First-principles data

At the PBEsol (partly with r2SCAN force constants) + T-matrix and Boltzmann transport level, Ir_In in GaInZnO4 in R3m (ordered model, charge q = 0, n_def = 1×10²⁰ cm⁻³) (remark: the same calculation in r2SCAN missed its lab check; the real, disordered material conducts heat much less well) shows a mode-averaged phonon-defect scattering rate at 0.5 THz with only the interatomic force constants (IFCs) perturbed of 0.0068 ns⁻¹, a mode-averaged phonon-defect scattering rate at 1 THz with only the interatomic force constants (IFCs) perturbed of 0.098 ns⁻¹, a mode-averaged phonon-defect scattering rate at 1.5 THz with only the interatomic force constants (IFCs) perturbed of 0.51 ns⁻¹, a mode-averaged phonon-defect scattering rate at 2 THz with only the interatomic force constants (IFCs) perturbed of 1.6 ns⁻¹, a mode-averaged phonon-defect scattering rate at 3 THz with only the interatomic force constants (IFCs) perturbed of 20 ns⁻¹ and a mode-averaged phonon-defect scattering rate at 4 THz with only the interatomic force constants (IFCs) perturbed of 38 ns⁻¹.